{"compound": "C19H15NO3S", "space_group": "P-1", "method": "r2SCAN+rVV10 shifted to the HSE06 gap", "refractive index at 589 nm in a direction 29° from the a axis": 1.62, "RI at 589 nm (26° from the c axis)": 2.30, "index of refraction at 25° to the b-axis for a wavelength of 589 nm": 2.46}
{"compound": "C5H13KN2O9P2", "space_group": "P-1", "method": "r2SCAN+rVV10 shifted to the HSE06 gap", "index of refraction at 18° to the b-axis for a wavelength of 589 nm": 1.56, "refractive index at 589 nm in a direction 46° from the a axis": 1.64, "RI at 589 nm (34° from the c axis)": 1.66}
{"compound": "AgPO3", "space_group": "Pnma", "method": "r2SCAN shifted to the HSE06 gap", "index of refraction along a at a wavelength of 589 nm": 1.71, "b-axis refractive index at 589 nm": 1.78, "n (E ∥ c, λ = 589 nm)": 1.73}
{"compound": "C9H10BrNO4S", "space_group": "P-1", "method": "r2SCAN+rVV10 shifted to the HSE06 gap", "RI at 589 nm (45° from the c axis)": 1.60, "index of refraction at 40° to the b-axis for a wavelength of 589 nm": 1.80, "RI at 589 nm (48° from the c axis)": 1.88}
{"compound": "MgMn6O12", "space_group": "Cc", "method": "r2SCAN+U shifted to the HSE06 gap", "refractive index at 589 nm in a direction 19° from the a axis": 2.41, "RI at 589 nm (23° from the c axis)": 2.54, "b-axis refractive index at 589 nm": 2.68}
{"compound": "C17H13Cl2NO4", "space_group": "P-1", "method": "r2SCAN+rVV10 shifted to the HSE06 gap", "refractive index at 589 nm in a direction 30° from the a axis": 1.66, "RI at 589 nm (34° from the c axis)": 1.86, "index of refraction at 55° to the b-axis for a wavelength of 589 nm": 2.05}
{"compound": "NdIrH6", "space_group": "R-3m", "method": "r2SCAN shifted to the HSE06 gap", "refractive index for 589 nm light polarised normal to the c axis": 2.58, "n (E ∥ c, λ = 589 nm)": 2.63}
{"compound": "Na3Sc3ZrSe8", "space_group": "R-3m", "method": "r2SCAN shifted to the HSE06 gap", "refractive index for 589 nm light polarised normal to the c axis": 3.16, "n (E ∥ c, λ = 589 nm)": 2.59}
{"compound": "ZnPd3O6", "space_group": "Cmmm", "method": "r2SCAN shifted to the HSE06 gap", "index of refraction along a at a wavelength of 589 nm": 3.92, "b-axis refractive index at 589 nm": 3.96, "n (E ∥ c, λ = 589 nm)": 3.70}
{"compound": "Tl2Pt(CN)4", "space_group": "P21/c", "method": "r2SCAN shifted to the HSE06 gap", "refractive index n at 589 nm for polarisation normal to (100)": 2.07, "n (E ∥ c, λ = 589 nm)": 2.11, "b-axis refractive index at 589 nm": 2.18}
{"compound": "K4La3PuTe8", "space_group": "R-3m", "method": "r2SCAN+rVV10 shifted to the HSE06 gap", "refractive index for 589 nm light polarised normal to the c axis": 2.70, "n (E ∥ c, λ = 589 nm)": 2.41}
{"compound": "KAmHfZrO6", "space_group": "Cm", "method": "r2SCAN shifted to the HSE06 gap", "refractive index at 589 nm in a direction 62° from the a axis": 1.97, "b-axis refractive index at 589 nm": 1.98, "RI at 589 nm (27° from the c axis)": 2.03}
{"compound": "RbKCdF4", "space_group": "I4mm", "method": "r2SCAN shifted to the HSE06 gap", "refractive index for 589 nm light polarised normal to the c axis": 1.45, "n (E ∥ c, λ = 589 nm)": 1.46}
{"compound": "FrAgNpSe3", "space_group": "Cmcm", "method": "r2SCAN+rVV10 shifted to the HSE06 gap", "index of refraction along a at a wavelength of 589 nm": 3.02, "b-axis refractive index at 589 nm": 2.52, "n (E ∥ c, λ = 589 nm)": 3.78}
{"compound": "PbZnSn2Cl8", "space_group": "P-1", "method": "r2SCAN shifted to the HSE06 gap + spin-orbit coupling", "index of refraction at 37° to the b-axis for a wavelength of 589 nm": 2.19, "refractive index at 589 nm in a direction 32° from the a axis": 2.23, "RI at 589 nm (28° from the c axis)": 2.37}
{"compound": "CsAgMnBr4", "space_group": "P21/m", "method": "r2SCAN+U+rVV10 shifted to the HSE06 gap", "b-axis refractive index at 589 nm": 1.88, "refractive index at 589 nm in a direction 37° from the a axis": 1.88, "RI at 589 nm (15° from the c axis)": 1.91}
{"compound": "CsYP2O7", "space_group": "P2_1/c", "method": "r2SCAN shifted to the HSE06 gap", "refractive index at 589 nm in a direction 22° from the a axis": 1.58, "b-axis refractive index at 589 nm": 1.60, "RI at 589 nm (37° from the c axis)": 1.60}
{"compound": "C10H12ClN3O3S", "space_group": "Cc", "method": "r2SCAN+rVV10 shifted to the HSE06 gap", "refractive index at 589 nm in a direction 5° from the a axis": 1.66, "b-axis refractive index at 589 nm": 1.78, "refractive index at 589 nm nearly normal to the ab plane": 1.81}
{"compound": "Cd2PdNpO6", "space_group": "C2/m", "method": "r2SCAN shifted to the HSE06 gap", "refractive index at 589 nm in a direction 5° from the a axis": 2.30, "b-axis refractive index at 589 nm": 2.50, "refractive index at 589 nm nearly normal to the ab plane": 2.53}
{"compound": "RbCuHgF6", "space_group": "Imma", "method": "r2SCAN shifted to the HSE06 gap", "index of refraction along a at a wavelength of 589 nm": 1.72, "b-axis refractive index at 589 nm": 1.78, "n (E ∥ c, λ = 589 nm)": 1.74}
{"compound": "CaEu(OH)2Cl2", "space_group": "P3m1", "method": "r2SCAN shifted to the HSE06 gap", "refractive index for 589 nm light polarised normal to the c axis": 1.80, "n (E ∥ c, λ = 589 nm)": 1.73}
{"compound": "CsAu2AsS4", "space_group": "I222", "method": "r2SCAN+rVV10 shifted to the HSE06 gap", "index of refraction along a at a wavelength of 589 nm": 2.67, "b-axis refractive index at 589 nm": 2.50, "n (E ∥ c, λ = 589 nm)": 2.46}
{"compound": "TeO2", "space_group": "P-1", "method": "r2SCAN shifted to the HSE06 gap", "refractive index at 589 nm in a direction 25° from the a axis": 2.05, "index of refraction at 25° to the b-axis for a wavelength of 589 nm": 2.30, "RI at 589 nm (54° from the c axis)": 2.34}
{"compound": "BiScCl6", "space_group": "C2", "method": "r2SCAN+rVV10 shifted to the HSE06 gap", "refractive index along c* at a wavelength of 589 nm": 1.94, "index of refraction along a at a wavelength of 589 nm": 2.03, "b-axis refractive index at 589 nm": 2.04}